Formula; Space group; Case; Method; Energy relative to the unstrained cell [meV/atom]; Mean in-plane stress, positive in tension [GPa]
Ga2TeSe; P-6m2; -1.2% biaxial strain in the (0001) plane; PBE+D3(BJ); 2.352; -1.177